First-principles data

Zr₃TiIn₄Si₆Te₂ (Pm, No. 6) by r2SCAN+rVV10 -> E_form -0.55 eV atom⁻¹
GaCr₈Te₁₆ (P-4m2, No. 115) by r2SCAN+rVV10 -> E_form -0.38 eV atom⁻¹
Zr2O (Pnnm) by r²SCAN -> E_form -1.96 eV atom⁻¹
GeNb₂Te₄ (P-1, No. 2) by r2SCAN+rVV10 -> E_form -0.55 eV atom⁻¹
RaHfTe₃ (Pnma, No. 62) by r2SCAN+rVV10 -> E_form -1.39 eV atom⁻¹
Mn₁₁Si₅ (Amm2, No. 38) by r²SCAN -> E_form -0.28 eV atom⁻¹
ZrGe (Cmcm, No. 63) by r²SCAN -> E_form -0.87 eV atom⁻¹
Ta₃Ge₂C₂ (R-3m, No. 166) by r²SCAN -> E_form -0.41 eV atom⁻¹